First-principles data

Within DFT-r2SCAN, In$_{4}$Se$_{3}$ (tetraindium triselenide) in Pnnm is found to have a formation energy of -0.57 eV per atom.